At the WC level, the (11-20) surface plane of Pt4Cu3Al3 (space group P3m1) (6.2 Å film) shows a work function of 4.67 eV.

According to PBEsol, the (110) surface plane of La5Cu4Zn (space group P4/mmm) (10.2 Å film) has a work function of 2.82 eV.